| Crystal | Case | Method | Remark | IR intensity per cell with the field normal to the surface [km/mol] |
|---|---|---|---|---|
| amorphous SiO2 with 4.1 OH per nm² | band of the symmetric Si-O stretch of O bonded to C and Si (mixed with the symmetric Si-O stretch of O bonded to two Si; one mode per cell) at the reacting site after the step O-H* + SiPh(OMe)3 → O-SiPh(OMe)2* + MeOH, 1.5 nm² cell | rev-vdW-DF2 | not checked against measurements; one small patch, and a learned potential made the glass; the product may have lower forms | 3.2 |